DFT results

Within PBEsol, In2GaP2Sb (P3m1) is found to have a ΔHf of -0.1 eV per atom.

Nb4Mo (I4/m) was studied in PET-OMAD-S (machine-learned potential), where its ΔHf equals -0.1 eV per atom.